First-principles data

| Compound | Symmetry | Theory | Remark | Mean electron mass [electron masses] |
|---|---|---|---|---|
| Pb3As2O8 | C2/m, #12 | rev-vdW-DF2 | doubtful: it relaxed to a cell whose proportions differ from the given one's by over 8% | 1.06 |